a missing oxygen atom near the interface of o-Hf0.5Zr0.5O2(100) on a-SiO2 (1.8 Å into the orthorhombic Hf0.5Zr0.5O2 from interface 1, at a site bonded to 2 Hf + 1 Zr) was studied in TASK (remark: one site in one model; one charge is only metastable; the defect moves or rebonds away from this site; the same calculation in HSE06 missed its lab check), where its transition level above valence band of orthorhombic Hf0.5Zr0.5O2 (+2/+1) equals 5.52 eV.